DFT results

Ni₃Rh₃Pt₂ in No. 47 by r²SCAN -> E_f -0.04 eV/atom
Pt₆CuSn in No. 225 by r²SCAN -> E_f -0.24 eV/atom